DFT results

| Formula | Space group | System | Method | Remark | Result |
|---|---|---|---|---|---|
| fragmentation of surface-bound SiH3CH3 into CH3 and SiH3 adsorbates on Si-terminated TaSi2(10-12) after preadsorption of 6.5 × 10¹⁴ I atoms/cm² | - | slab area 1.53 × 10⁻¹⁴ cm² per cell | optB88-vdW//rev-vdW-DF2 | the same calculation in rev-vdW-DF2 missed its lab check on clean surfaces' barriers; the surface itself rearranges; the layer rearranges into a higher form than its reference, and a lower one may exist; an adsorbed state may be short-lived; the barrier may be far too high, as the path may not begin at the reactant's lowest pose; the search may have missed a lower arrangement of the layer; only an estimate, as no saddle converged | reverse activation barrier from the separately adsorbed products 0.52 eV |
| hydroxylated wurtzite ZnO(0001), with 5.6 bridging OH per nm² | - | ordered monolayer of the aminosilane C10H17NSi (O-H* + R-SiMe2(NMe2) → O-SiMe2R* + HNMe2, R = phenyl) | r2SCAN+rVV10 on rev-vdW-DF2 geometries | this kind of calculation missed its lab check; the polar slab has an unscreened field; at one density or more, includes a rearrangement of the surface | energetically most favourable coverage on a per-molecule basis, of 2.22 and 2.77 2.22 molecules/nm² |
| amorphous multicomponent oxide with In, Ga and Zn cations in a mole ratio of 5:1:3 | - | O atom (bonded to 2 In and 1 Ga; to 3 In and 1 Ga without the defect; 2.86 Å from the defect) at interstitial H (charge -1; as a hydroxyl; nearest metals Zn at 2.3 Å, In at 2.6 Å, Ga at 2.8 Å, In at 2.9 Å and Zn at 3.0 Å) | LAK on r2SCAN geometries | such values missed their lab check; a learned potential made the glass; it may ionize in a larger cell; metals trap two of the electrons, and in HSE06 such forms are almost never as stable as charge +1 | C_Q(¹⁷O) -2.34 MHz |
| amorphous multicomponent oxide with In, Ga and Zn cations in a mole ratio of 1:2:1 | - | Zn atom (with a share of the trapped electrons; neighbours O at 2.02, 2.06 and 2.14 Å; nearest metal In at 2.59 Å; 3.03 Å from the defect) at an O vacancy holding one H (charge -1; as H on metal; the missing O was bonded to 1 In, 1 Ga and 1 Zn; nearest metals Ga at 1.8 Å, Zn at 2.1 Å, In at 2.6 Å, Zn at 3.0 Å and Ga at 3.2 Å) | HSE06 ΔSCF on r2SCAN geometries | not checked against measurements; a learned potential made the glass; it may ionize in a larger cell; metals trap two of the electrons, and in HSE06 such forms are almost never as stable as charge +1; without the cell's charged background, about 0.2 eV higher per unit of positive charge | ΔEB(Zn 2p) with respect to the pristine-film Zn average -0.39 eV |
| adsorbed SiH2Cl on Si-terminated Mo3Si(110) carrying 14.8 pre-adsorbed F per nm² | - | slab area 1.35 × 10⁻¹⁴ cm² per cell | optB88-vdW//rev-vdW-DF2 | the same calculation in rev-vdW-DF2 missed its lab check on clean surfaces; the surface itself rearranges; the layer rearranges into a lower form than its reference; the layer has a lower arrangement that the search missed; may include a further rebuilding of the surface | formation energy referenced to gas-phase SiH4, HCl and H2 -0.64 eV; weakening of adsorption relative to the clean surface (positive if weaker) 1.29 eV |
| transition state of the gas-phase abstraction Ir(acac)(CO)2 + O → Ir(CH3C(O)CHC(CH2)O)(CO)2 + OH | - | triplet path, step 1 of 2; acac: acetylacetonate | ωB97X-D3(BJ) | - | r_C–H (bond cleaved in the reaction) 1.28 Å; Mayer bond order of the C–H bond broken in the reaction 0.58; r(O–H) for the bond made in the reaction 1.24 Å; O-H MBO (bond formed on reaction) 0.47 |
| HZO (HfZrO4) | Pc | nearest-neighbor H_{i}–Y_{Zr} pair, μ_tot(q = +1) = 1 μB, μ_tot(q = 0) = 0 μB, q = 0 in a metastable atomic configuration | HSE06 | the same atoms are lower as another defect; such barriers missed their lab check, and real ones can be far lower | classical electron-capture energy barrier from the crossing of the configuration-coordinate curves, initial charge +1 1.89 eV |
| aluminum nitride (AlN) | - | nearest-neighbor V_{Al}–Ge_{Al} pair, charge -1, spin 1/2, about Cs symmetry, nucleus: Al with 4 N at 1.89 to 1.91 Å, 2.79 Å from the atom with the most spin | PBEsol on HSE06 geometries | the isotropic part lacks core polarization | a_iso(²⁷Al) 4.90 MHz; ²⁷Al dipolar hyperfine coupling b (A∥ = a_iso + 2b) 0.43 MHz |
| clean (110) surface of molybdenum | - | Ni atom (in C10H9Ni; bonded to 4 C, and to 4 Mo of the surface) of reacted NiCp2 (split into C10H9Ni (on Mo) and H (on Mo)), surface coverage 0.89 nm⁻² | RPBE ΔSCF on r2SCAN+rVV10 geometries | not checked against measurements; other products may be lower; less sure for a transition metal in a compound | shift in Ni 2p3/2 core ionisation energy (binding energy plus adsorbate-free surface work function) relative to nickel attached to 4 C in Ni(CO)4 gas -3.99 eV |
| cristobalite-like germanium diselenide | I-42d | Ta_{i} | HSE06 | a lower state may be missing; spin-orbit coupling matters here, and is left out; less sure for a partly filled d or f shell; a charge may not be stable; the host's gap may be too narrow; this method missed its lab check | trap level Et − Ev (−2/−3) 2.25 eV; trap depth Ec − Et (−2/−3) 0.20 eV |
| oxygen vacancy near the interface between Al2O3 and In-terminated InP(001) | - | 0.7 Å into the amorphous Al2O3 from interface 2, the lower cation-terminated (001) face of InP against Al2O3, at a site bonded to 2 Al + 1 In | HSE06 | one site in one model | net spin magnetic moment in charge state 0 0.00 μB; shortest Al-In distance across the vacancy in charge state 0 2.71 Å |
| monoclinic zirconia | - | nearest-neighbor Y_{Zr}–F_{O} pair, charge -1, spin 1/2, on the O site with 3 Zr at a mean 2.09 Å, about C1 symmetry, nucleus: Y with 6 O at 2.16 to 2.34 Å and 1 F at 2.24 Å, part of the defect, 4.24 Å from the atom with the most spin | DD-PBE0 on HSE06 geometries | - | net spin within the atom's Voronoi cell 0.000 electrons |